Computed values

Formula  Space group  Method  Result
orthorhombic LaZnAl2  No. 62  r²SCAN  interband contribution to ε2 at 3 eV 14; interband contribution to ε2 at 5 eV 9.0
PdAgZn5  Imma  r²SCAN  interband contribution to ε2 at 3 eV 11; interband contribution to ε2 at 5 eV 4.6
Au6Ga2Al  C2/m  r²SCAN  interband contribution to ε2 at 3 eV 8.0; interband contribution to ε2 at 5 eV 4.9
HfCo2Zn  Fm-3m  r²SCAN  interband contribution to ε2 at 0.5 eV 56; interband contribution to ε2 at 0.75 eV 34; interband contribution to ε2 at 1 eV 34; interband contribution to ε2 at 1.25 eV 27; interband contribution to ε2 at 1.5 eV 26; interband contribution to ε2 at 2 eV 21
tetragonal Ni2PdCu9  No. 123  r²SCAN  interband contribution to ε2 at 0.5 eV 22; interband contribution to ε2 at 0.75 eV 38; interband contribution to ε2 at 1 eV 36; interband contribution to ε2 at 1.25 eV 29; interband contribution to ε2 at 1.5 eV 23; interband contribution to ε2 at 2 eV 17
Y2RuF2  I4/mmm  r²SCAN  interband contribution to ε2 at 0.5 eV 1.8; interband contribution to ε2 at 0.75 eV 2.3; interband contribution to ε2 at 1 eV 8.5; interband contribution to ε2 at 1.25 eV 17; interband contribution to ε2 at 1.5 eV 15; interband contribution to ε2 at 2 eV 10
orthorhombic Sc2Zr  No. 63  r²SCAN  interband contribution to ε2 at 3 eV 13; interband contribution to ε2 at 5 eV 5.4
orthorhombic La2In3Sn3  No. 47  r²SCAN  interband contribution to ε2 at 3 eV 11; interband contribution to ε2 at 5 eV 7.1
hexagonal Ca5CdPb3  No. 193  r²SCAN  interband contribution to ε2 at 3 eV 8.4; interband contribution to ε2 at 5 eV 5.0
tetragonal YPt2Ge2  No. 129  r²SCAN  interband contribution to ε2 at 3 eV 10; interband contribution to ε2 at 5 eV 7.8
monoclinic Pd4Au3Zn2  No. 12  r²SCAN  interband contribution to ε2 at 0.5 eV 53; interband contribution to ε2 at 0.75 eV 29; interband contribution to ε2 at 1 eV 24; interband contribution to ε2 at 1.25 eV 20; interband contribution to ε2 at 1.5 eV 20; interband contribution to ε2 at 2 eV 16
orthorhombic Sr3Ga3Ge2  No. 63  r²SCAN  interband contribution to ε2 at 3 eV 13; interband contribution to ε2 at 5 eV 5.7
tetragonal YIn2Sn  No. 123  r²SCAN  interband contribution to ε2 at 0.5 eV 84; interband contribution to ε2 at 0.75 eV 64; interband contribution to ε2 at 1 eV 39; interband contribution to ε2 at 1.25 eV 26; interband contribution to ε2 at 1.5 eV 25; interband contribution to ε2 at 2 eV 26
orthorhombic Zr2Ag3Al2  No. 65  r²SCAN  interband contribution to ε2 at 0.5 eV 50; interband contribution to ε2 at 0.75 eV 42; interband contribution to ε2 at 1 eV 37; interband contribution to ε2 at 1.25 eV 34; interband contribution to ε2 at 1.5 eV 29; interband contribution to ε2 at 2 eV 22
tetragonal Sc3ZrZn2  No. 123  r²SCAN  interband contribution to ε2 at 3 eV 12; interband contribution to ε2 at 5 eV 5.3
orthorhombic TiFeSi  No. 38  r²SCAN  interband contribution to ε2 at 3 eV 15; interband contribution to ε2 at 5 eV 8.9
BiZr2Se6  C2/m  r2SCAN+rVV10  interband contribution to ε2 at 0.5 eV 18; interband contribution to ε2 at 0.75 eV 12; interband contribution to ε2 at 1 eV 4.4; interband contribution to ε2 at 1.25 eV 3.2; interband contribution to ε2 at 1.5 eV 2.9; interband contribution to ε2 at 2 eV 13
Sc2PtCu2AuAl2  P-4m2  r²SCAN  interband contribution to ε2 at 0.5 eV 32; interband contribution to ε2 at 0.75 eV 11; interband contribution to ε2 at 1 eV 28; interband contribution to ε2 at 1.25 eV 39; interband contribution to ε2 at 1.5 eV 26; interband contribution to ε2 at 2 eV 11
Sr2Ni3RhSn4  P-4m2  r²SCAN  interband contribution to ε2 at 0.5 eV 64; interband contribution to ε2 at 0.75 eV 54; interband contribution to ε2 at 1 eV 33; interband contribution to ε2 at 1.25 eV 23; interband contribution to ε2 at 1.5 eV 19; interband contribution to ε2 at 2 eV 11
orthorhombic MgPd6Ag5  No. 65  r²SCAN  interband contribution to ε2 at 3 eV 10; interband contribution to ε2 at 5 eV 4.6
orthorhombic V3W  No. 71  r²SCAN  interband contribution to ε2 at 0.5 eV 95; interband contribution to ε2 at 0.75 eV 28; interband contribution to ε2 at 1 eV 18; interband contribution to ε2 at 1.25 eV 18; interband contribution to ε2 at 1.5 eV 21; interband contribution to ε2 at 2 eV 24
hexagonal Ta2NiGa3  No. 194  r²SCAN  interband contribution to ε2 at 0.5 eV 48; interband contribution to ε2 at 0.75 eV 52; interband contribution to ε2 at 1 eV 43; interband contribution to ε2 at 1.25 eV 29; interband contribution to ε2 at 1.5 eV 21; interband contribution to ε2 at 2 eV 19
tetragonal La2CoZnIn  No. 123  r²SCAN  interband contribution to ε2 at 0.5 eV 62; interband contribution to ε2 at 0.75 eV 55; interband contribution to ε2 at 1 eV 42; interband contribution to ε2 at 1.25 eV 38; interband contribution to ε2 at 1.5 eV 23; interband contribution to ε2 at 2 eV 15
cubic Pd7Ga  No. 225  r²SCAN  interband contribution to ε2 at 0.5 eV 181; interband contribution to ε2 at 0.75 eV 100; interband contribution to ε2 at 1 eV 53; interband contribution to ε2 at 1.25 eV 32; interband contribution to ε2 at 1.5 eV 30; interband contribution to ε2 at 2 eV 17